According to LDA, ZrSnSe$_2$S$_2$ (#10) (remark: doubtful: it includes the strain energy of another functional's geometry) has a formation energy of -0.96 eV per atom.